Crystal; Theory; Remark; Result
non-crystalline GeSiSbTe (atomic ratio Ge:Si:Sb:Te = 20:20:29:31); r²SCAN+rVV10; "a learned potential made the glass; this method failed its lab check; its conductivities tend to be low"; Allen-Feldman thermal conductivity (600 K) 0.147 W/(m K)
non-crystalline SiC:H (88 at.% Si, 7 at.% C and 5 at.% H, density 2.243 g/cm³); r²SCAN+rVV10; "a learned potential made the glass; this method failed its lab check; its conductivities tend to be low"; Allen-Feldman thermal conductivity (600 K) 0.781 W/(m K)
non-crystalline GeSbTe (atomic ratio Ge:Sb:Te = 11:10:79); r²SCAN+rVV10; "a learned potential made the glass; this method failed its lab check; its conductivities tend to be low"; "Allen-Feldman thermal conductivity (100 K) 0.131 W/(m K); Allen-Feldman thermal conductivity (150 K) 0.135 W/(m K); Allen-Feldman thermal conductivity (200 K) 0.137 W/(m K); Allen-Feldman thermal conductivity (250 K) 0.137 W/(m K); Allen-Feldman thermal conductivity (400 K) 0.138 W/(m K); Allen-Feldman thermal conductivity (500 K) 0.138 W/(m K)"
non-crystalline InSbTe (atomic ratio In:Sb:Te = 14:10:76); r²SCAN+rVV10; "a learned potential made the glass; this method failed its lab check; its conductivities tend to be low"; "Allen-Feldman thermal conductivity (100 K) 0.131 W/(m K); Allen-Feldman thermal conductivity (150 K) 0.135 W/(m K); Allen-Feldman thermal conductivity (200 K) 0.137 W/(m K); Allen-Feldman thermal conductivity (250 K) 0.138 W/(m K); Allen-Feldman thermal conductivity (400 K) 0.139 W/(m K); Allen-Feldman thermal conductivity (500 K) 0.139 W/(m K)"
non-crystalline Ca–Al–Si–O (16.4 at.% Ca, 13.6 at.% Al, 11.1 at.% Si and 58.9 at.% O); r²SCAN+rVV10; "a learned potential made the glass; this method failed its lab check; its conductivities tend to be low"; "Allen-Feldman thermal conductivity (100 K) 0.512 W/(m K); Allen-Feldman thermal conductivity (150 K) 0.705 W/(m K); Allen-Feldman thermal conductivity (200 K) 0.831 W/(m K); Allen-Feldman thermal conductivity (250 K) 0.915 W/(m K); Allen-Feldman thermal conductivity (400 K) 1.05 W/(m K); Allen-Feldman thermal conductivity (500 K) 1.09 W/(m K)"
non-crystalline Si–Al–La–O (14.8 at.% Si, 13.3 at.% Al, 8.9 at.% La and 63 at.% O); r²SCAN+rVV10; "a learned potential made the glass; this method failed its lab check; its conductivities tend to be low"; Allen-Feldman thermal conductivity (600 K) 0.934 W/(m K)
amorphous Si41Mg31Al28 oxide; r²SCAN+rVV10; "a learned potential made the glass; this method failed its lab check; its conductivities tend to be low"; Allen-Feldman thermal conductivity (600 K) 1.34 W/(m K)
non-crystalline AsTeSe (atomic ratio As:Te:Se = 25:49:26); r²SCAN+rVV10; "a learned potential made the glass; this method failed its lab check; its conductivities tend to be low"; Allen-Feldman thermal conductivity (600 K) 0.134 W/(m K)
non-crystalline Zn–Al–In–O (29.4 at.% Zn, 14.2 at.% Al, 2.3 at.% In and 54.1 at.% O); r²SCAN+rVV10; "a learned potential made the glass; this method failed its lab check; its conductivities tend to be low"; Allen-Feldman thermal conductivity (600 K) 0.851 W/(m K)
non-crystalline Zn–W–Ga–O (33.1 at.% Zn, 6 at.% W, 3.9 at.% Ga and 57 at.% O); r²SCAN+rVV10; "a learned potential made the glass; this method failed its lab check; its conductivities tend to be low"; Allen-Feldman thermal conductivity (600 K) 0.753 W/(m K)
non-crystalline Sb₂SeS; r²SCAN+rVV10; "a learned potential made the glass; this method failed its lab check; its conductivities tend to be low"; "Allen-Feldman thermal conductivity (100 K) 0.147 W/(m K); Allen-Feldman thermal conductivity (150 K) 0.158 W/(m K); Allen-Feldman thermal conductivity (200 K) 0.162 W/(m K); Allen-Feldman thermal conductivity (250 K) 0.164 W/(m K); Allen-Feldman thermal conductivity (400 K) 0.167 W/(m K); Allen-Feldman thermal conductivity (500 K) 0.168 W/(m K)"
non-crystalline Ga–Ge–Zn–O (17.1 at.% Ga, 11.9 at.% Ge, 10.7 at.% Zn and 60.2 at.% O); r²SCAN+rVV10; "a learned potential made the glass; this method failed its lab check; its conductivities tend to be low"; Allen-Feldman thermal conductivity (600 K) 0.881 W/(m K)
non-crystalline Ta–Y–Al–O (24.2 at.% Ta, 4.2 at.% Y, 1.8 at.% Al and 69.7 at.% O); r²SCAN+rVV10; "a learned potential made the glass; this method failed its lab check; its conductivities tend to be low"; Allen-Feldman thermal conductivity (600 K) 0.812 W/(m K)
non-crystalline Si–Mg–Al–O (21.4 at.% Si, 12.2 at.% Mg, 4.6 at.% Al and 61.8 at.% O); r²SCAN+rVV10; "a learned potential made the glass; this method failed its lab check; its conductivities tend to be low"; "Allen-Feldman thermal conductivity (100 K) 0.484 W/(m K); Allen-Feldman thermal conductivity (150 K) 0.701 W/(m K); Allen-Feldman thermal conductivity (200 K) 0.851 W/(m K); Allen-Feldman thermal conductivity (250 K) 0.958 W/(m K); Allen-Feldman thermal conductivity (400 K) 1.14 W/(m K); Allen-Feldman thermal conductivity (500 K) 1.20 W/(m K)"
non-crystalline In₂₈.₁Sn₉.₉O₆₂; r²SCAN+rVV10; "a learned potential made the glass; this method failed its lab check; its conductivities tend to be low"; "Allen-Feldman thermal conductivity (100 K) 0.435 W/(m K); Allen-Feldman thermal conductivity (150 K) 0.570 W/(m K); Allen-Feldman thermal conductivity (200 K) 0.665 W/(m K); Allen-Feldman thermal conductivity (250 K) 0.730 W/(m K); Allen-Feldman thermal conductivity (400 K) 0.830 W/(m K); Allen-Feldman thermal conductivity (500 K) 0.859 W/(m K)"
amorphous Sb56Ge8S36; r²SCAN+rVV10; "a learned potential made the glass; this method failed its lab check; its conductivities tend to be low"; "Allen-Feldman thermal conductivity (100 K) 0.146 W/(m K); Allen-Feldman thermal conductivity (150 K) 0.156 W/(m K); Allen-Feldman thermal conductivity (200 K) 0.160 W/(m K); Allen-Feldman thermal conductivity (250 K) 0.162 W/(m K); Allen-Feldman thermal conductivity (400 K) 0.165 W/(m K); Allen-Feldman thermal conductivity (500 K) 0.166 W/(m K)"
amorphous B54Si31Ti15 oxide; r²SCAN+rVV10; "a learned potential made the glass; this method failed its lab check; its conductivities tend to be low"; Allen-Feldman thermal conductivity (600 K) 0.834 W/(m K)
amorphous In64Si20Zn16 oxide; r²SCAN+rVV10; "a learned potential made the glass; this method failed its lab check; its conductivities tend to be low"; "Allen-Feldman thermal conductivity (100 K) 0.406 W/(m K); Allen-Feldman thermal conductivity (150 K) 0.522 W/(m K); Allen-Feldman thermal conductivity (200 K) 0.598 W/(m K); Allen-Feldman thermal conductivity (250 K) 0.650 W/(m K); Allen-Feldman thermal conductivity (400 K) 0.731 W/(m K); Allen-Feldman thermal conductivity (500 K) 0.756 W/(m K)"
non-crystalline GaTe (atomic ratio Ga:Te = 23:77); r²SCAN+rVV10; "a learned potential made the glass; this method failed its lab check; its conductivities tend to be low"; Allen-Feldman thermal conductivity (600 K) 0.122 W/(m K)
amorphous Hf74Ti15Sc11 oxide; r²SCAN+rVV10; "a learned potential made the glass; this method failed its lab check; its conductivities tend to be low"; "Allen-Feldman thermal conductivity (100 K) 0.397 W/(m K); Allen-Feldman thermal conductivity (150 K) 0.568 W/(m K); Allen-Feldman thermal conductivity (200 K) 0.701 W/(m K); Allen-Feldman thermal conductivity (250 K) 0.798 W/(m K); Allen-Feldman thermal conductivity (400 K) 0.956 W/(m K); Allen-Feldman thermal conductivity (500 K) 1.00 W/(m K)"
non-crystalline Si:H (88 at.% Si and 12 at.% H, density 2.167 g/cm³); r²SCAN+rVV10; "a learned potential made the glass; this method failed its lab check; its conductivities tend to be low"; "Allen-Feldman thermal conductivity (100 K) 0.394 W/(m K); Allen-Feldman thermal conductivity (150 K) 0.510 W/(m K); Allen-Feldman thermal conductivity (200 K) 0.575 W/(m K); Allen-Feldman thermal conductivity (250 K) 0.614 W/(m K); Allen-Feldman thermal conductivity (400 K) 0.665 W/(m K); Allen-Feldman thermal conductivity (500 K) 0.678 W/(m K)"
amorphous La55Si45 oxide; r²SCAN+rVV10; "a learned potential made the glass; this method failed its lab check; its conductivities tend to be low"; Allen-Feldman thermal conductivity (600 K) 0.707 W/(m K)
non-crystalline SnGeSbTe (atomic ratio Sn:Ge:Sb:Te = 12:30:19:39); r²SCAN+rVV10; "a learned potential made the glass; this method failed its lab check; its conductivities tend to be low"; "Allen-Feldman thermal conductivity (100 K) 0.153 W/(m K); Allen-Feldman thermal conductivity (150 K) 0.159 W/(m K); Allen-Feldman thermal conductivity (200 K) 0.161 W/(m K); Allen-Feldman thermal conductivity (250 K) 0.163 W/(m K); Allen-Feldman thermal conductivity (400 K) 0.164 W/(m K); Allen-Feldman thermal conductivity (500 K) 0.164 W/(m K)"
non-crystalline GeAsTeSe (atomic ratio Ge:As:Te:Se = 13:42:25:20); r²SCAN+rVV10; "a learned potential made the glass; this method failed its lab check; its conductivities tend to be low"; Allen-Feldman thermal conductivity (600 K) 0.145 W/(m K)